Computed values

Task: estimate the DFT-LDA result for the (11-20) HfZr surface (space group P-6m2, No. 187) (12.9 Å thick layer) (remark: doubtful).
Answer: density of states within about 0.2 eV of the Fermi level 0.954 states/eV per atom

Task: estimate the r2SCAN+rVV10 result for Pt substituting for Cu in LiBeIrCu (space group F-43m) (1 in 8).
Answer: density of states within about 0.4 eV of the Fermi level 0.281 states/eV per atom

Q: What does DFT-LDA give for the (110) Ti2NbN3 surface (space group I4/mmm, No. 139) (4.3 Å thick layer)?
A: The work function is 2.84 eV.

Q: What does GGA-PBEsol give for YGaPb (space group P-62m, No. 189) (remark: without LO-TO splitting)?
A: The highest zone-center phonon frequency is 166 cm-1.

Experiment gives Co (fcc, Fm-3m) a work function of 5 eV.
Task: estimate the optB88-vdW result for a (111)-oriented surface of Co (cobalt metal) (space group Fm-3m, No. 225) (12.2 Å thick layer).
Answer: work function 4.98 eV

Task: estimate the PET-OMat-S (machine-learned potential) result for the (100) RuNiGe2 surface (space group P2_1, No. 4) (4.8 Å thick layer).
Answer: surface energy 1.32 J/m2

Task: estimate the GGA-PBEsol result for the (100) ferroelectric orthorhombic hafnium(IV) oxide surface (5.2 Å thick layer) (remark: doubtful: the cells may differ in a second way, such as a distortion that only some of them made, so their differences needn't come from the stated change).
Answer: surface energy 1.43 J/m2

Q: What does DFT-LDA give for a neutral indium vacancy defect (4-fold site) in In2GaS4 (space group P3m1, No. 156) (28-atom supercell, referenced to the pure elements) (remark: doubtful: it includes the strain energy of another functional's geometry)?
A: The formation energy is -0.53 eV.

Q: What does GGA-PBEsol give for CoAl (cobalt monoaluminide) (space group R-3m, No. 166)?
A: The volume is 12.0 Å³/atom.

Q: What does SevenNet-l3i5 (machine-learned potential) give for the (100) NaCuSe surface (space group P4/nmm, No. 129) (10.1 Å thick layer)?
A: The surface energy is 0.29 J/m2.

Q: What does revPBE give for the (111) L12 Fe3Ni surface (4.1 Å thick layer)?
A: The work function is 4.56 eV.

Q: What does WC give for Ru2GeSi (space group P4/mmm)?
A: The density of states within about 0.2 eV of the Fermi level is 0.169 states/eV per atom.